formula  symmetry  system  theory  remark  result  measured
FeCo2Ni  Cmmm  -  DFT (PBE)  -  lattice constant a 4.995 Å; lattice constant b 7.136 Å; lattice constant c 2.488 Å  -
K$_2$HN  R3m, #160  -  DFT (PBE)  -  lattice constant a 4.957 Å; lattice constant c 12.17 Å; density 1.794 g/cm³; mean distance to the nearest neighbour 1.815 Å; mean distance from K to its nearest neighbour 2.587 Å  -
L12 ScIr3  Pm-3m  (111) surface, 11.2 Å film  DFT-LDA  -  density of states within about 0.2 eV of the Fermi level 1.038 states/eV per atom  -
ordered TiGe$_{0.5}$Si$_{1.5}$  C2, #5  -  r2SCAN meta-GGA  -  formation energy -0.48 eV/atom  -
W$_3$TaS$_8$  Pmm2, #25  neutral V$_{\mathrm{S}}$ (site 4 of 4), 24 atoms per supercell  r2SCAN+D3(BJ)  -  mean outward shift of the defect site's first shell of neighbours -0.097 Å; largest shift of a host atom 0.117 Å  -
NaLiTaNbO6  R3  -  MACE-MPA-0 (machine-learned potential)  -  bulk modulus 98 GPa  -
akimotoite (MgSiO3)  R-3  neutral O vacancy, 40-atom cell  r2SCAN meta-GGA  -  calculated widest gap near the Fermi level 4.392 eV; calculated gap between filled and empty levels 4.392 eV  undoped MgSiO3 (enstatite, Pbca): band gap = 8.8 eV (300 K, normal-incidence specular reflectance)
PtSnSe$_3$S  -  2D slab  MACE-MPA-0 (machine-learned potential)  -  energy of mixing from SnPtS4 and SnPtSe4 as such sheets 9.941 meV/atom  -
fcc La(001) slab  Fm$\bar{3}$m, #225  15.3 Å slab  DFT (PBE)  -  density of states within about 0.2 eV of the Fermi level 1.573 states/eV per atom  -
cubic AlN  F$\bar{4}$3m, #216  Se$_{\mathrm{N}}$, 1-in-27 replacement  PET-OMat-S (machine-learned potential)  -  substitution energy 3.71 eV  -
Zr$_3$CN  R$\bar{3}$, #148  -  RPBE  -  density of states within about 0.4 eV of the Fermi level 0.600 states/eV per atom  -
CdLi$_2$SiGe$_2$  R3m, #160  neutral V$_{\mathrm{Si}}$, 24-atom supercell, elemental reference states  r2SCAN meta-GGA  doubtful: it includes the strain energy of another functional's geometry  formation energy 0.54 eV  -
ordered AlSe$_{0.75}$S$_{0.25}$  P3m1, #156  neutral V$_{\mathrm{Se}}$ (site 3 of 3), 32-atom supercell, elemental reference states  SevenNet-l3i5+D3(BJ) (machine-learned potential)  -  formation energy 3.05 eV  -
rock-salt TlBr  -  neutral V$_{\mathrm{Tl}}$, 32 atoms per supercell  DFT (PBE)  -  mean outward shift of the defect site's first shell of neighbours 0.082 Å; largest shift of a host atom 0.086 Å  -
weberite-type TaLa$_3$O$_7$  Cmcm, #63  -  r2SCAN meta-GGA  -  formation energy -3.71 eV/atom  -
YAlN2  P3m1  -  DFT (PBEsol)  -  formation energy -1.31 eV/atom  -